When the (110) surface of fluorite-type Al$_{2}$Cu (6.1 Å slab) is calculated with GGA-PBE, the electron work function is 4.45 eV.

We ran GGA-PBEsol on the (100) surface of KLaTi2O6 (I-42m) (8.2 Å film) and found that its valence band maximum below the vacuum level is 6.14 eV.

When Fe3Co2Ni (P4/mmm) is calculated with GGA-PBEsol, the E$_{form}$ is 0.01 eV atom⁻¹.

When B4C (Cm) is calculated with GGA-PBE (remark: doubtful: it includes the strain energy of another functional's geometry), the E$_{form}$ is -0.13 eV atom⁻¹. As measured, B4C (R-3m) has a formation enthalpy of -0.147 eV/atom (298.15 K).

We ran PET-OMAD-S (machine-learned potential) on the (001) surface of GaAl$_{2}$ (Immm) (13.0 Å slab) and found that its surface energy γ is 1.03 J m⁻².

When arsenic on the germanium site (AsGe) (site 6 of 6) in Sn$_{2}$Ge$_{3}$ (Cm) (1 of 18 replaced) is calculated with GGA-PBEsol, the DOS near E$_{F}$ (about ±0.4 eV) is 0.134 states/eV per atom.

When Ti$_{2}$PtNiSi$_{2}$ (Pmc2$_{1}$) is calculated with GGA-PBE, the E$_{form}$ is -0.94 eV atom⁻¹.

When phosphorus on the antimony site (PSb) (site 2 of 2) in Ga$_{2}$AsSb (R3m) (1 of 8 replaced) is calculated with DFT-LDA, the DOS near E$_{F}$ (about ±0.4 eV) is 0.052 states/eV per atom.

We ran r²SCAN on the (100) surface of LaCu$_{2}$Sn$_{2}$ (P4/nmm) (4.5 Å slab) and found that its electron work function is 4.11 eV.

When a neutral fluorine vacancy defect (VF) (site 4 of 4) in a sheet of BaPbSn$_{2}$F$_{8}$ (24-atom supercell, referenced to the pure elements) is calculated with MS2 (remark: doubtful: it includes the strain energy of another functional's geometry), the E$_{f}$ is 4.82 eV.

When the (0001) surface of α-quartz silica (P3$_{2}$21) (5.5 Å slab) is calculated with TPSS (remark: doubtful: it includes the strain energy of another functional's geometry), the surface energy γ is 2.38 J m⁻². In the lab, SiO2 (quartz, P3121) shows a mean surface energy of 0.78 J/m² (powder).

We ran DFT-LDA on Fe$_{2}$Ni$_{2}$Tl$_{2}$Te$_{3}$S (C2) (remark: not the ground state) and found that its total magnetic moment per atom is 0.45 μB/atom.